[rev-vdW-DF2//r2SCAN+rVV10] dried amorphous SiO2, with strained, exposed Si and 1.4 free OH per nm², RuO4 adsorbed, 1.45 nm² cell (remark: not checked against measurements; one patch of a glass that a learned potential made; the slab has a lower form): energy change on adsorption of the intact molecule (negative if bound) = -0.64 eV
[r2SCAN+rVV10] amorphous Si₃N₄ film surface with NH₂ and NH site densities of 4.3 and 4.3 nm⁻², respectively, MoCl5 adsorbed on a full inhibitor layer of CF3C2H4SH (bound by CF3C2H4SH + NH2* → C3H4SF3* + NH3; 3.4 per nm²), 1.16 nm² of surface per supercell (remark: not checked against measurements; one patch of a glass that a learned potential made; the slab has a lower form): energy change on adsorption of the intact molecule (negative if bound) = -0.67 eV
[r2SCAN+rVV10] bare Ru(0001) slab, 2,2,6,6-tetramethyl-3,5-heptanedione (enol) adsorbed, 1.57 nm² of surface per supercell: energy change on adsorption of the intact molecule (negative if bound) = -2.46 eV
[rev-vdW-DF2//r2SCAN+rVV10] a-HfO₂ with an OH site density of 6.7 sites/nm², (cyclopentadienyl)tris(dimethylamido)hafnium adsorbed on a full inhibitor layer of benzenethiol (bound by PhSH + OH* → C6H5S* + H2O; 4.2 per nm²), 1.19 nm² of surface per supercell (remark: not checked against measurements; one patch of a glass that a learned potential made): energy change on adsorption of the intact molecule (negative if bound) = -0.74 eV
[RPBE//r2SCAN+rVV10] bare Mo(110) slab, Mo(C6H6)2 adsorbed, 1.12 nm² of surface per supercell (remark: not checked against measurements; a structure isn't fully relaxed; crowded by its periodic images; the adsorbed molecule has a nearly broken bond): energy change on adsorption of the intact molecule (negative if bound) = -1.05 eV
[r2SCAN+rVV10] clean TiN (100) facet, RuO4 adsorbed on a full inhibitor layer of HCOOH (bound by HCOOH → CHO2* + ½ H2; 5.6 per nm²), less one molecule per cell,, 1.78 nm² of surface per supercell (remark: not checked against measurements): energy change on adsorption of the intact molecule (negative if bound) = -4.77 eV
[rev-vdW-DF2//r2SCAN+rVV10] m-ZrO₂(-111) hydroxylated with 4.5 bridging OH nm⁻², MoO2Cl2 adsorbed on a full inhibitor layer of ethanol (bound by EtOH + OH* → C2H5O* + H2O; 4.5 per nm²), less one molecule per cell,, 1.33 nm² of surface per supercell (remark: not checked against measurements; includes a rearrangement of the surface): energy change on adsorption of the intact molecule (negative if bound) = -1.69 eV
[r2SCAN+rVV10] bare Cu(111) slab, tetraisopropoxohafnium adsorbed on a full inhibitor layer of butanethiol (bound by BuSH → C4H9S* + ½ H2; 6.1 per nm²), less one molecule per cell,, 1.48 nm² of surface per supercell (remark: not checked against measurements): energy change on adsorption of the intact molecule (negative if bound) = -0.91 eV